Calculated properties

Task: estimate the HSEsol result for tetragonal CdMnGe (P4/nmm, tetragonal).
Answer: mean atomic volume 18.7 Å³/atom

Q: What does r2SCAN give for tetragonal Pb4SSe2Te (P4mm, tetragonal)?
A: The mean atomic volume is 30.5 Å³/atom.

Task: estimate the HSE06 result for orthorhombic ZrTaAu8 (Cmmm, orthorhombic).
Answer: mean atomic volume 17.9 Å³/atom

Q: What does TM give for hexagonal Mg2RuGa (P6_3/mmc, hexagonal)?
A: The mean atomic volume is 17.2 Å³/atom.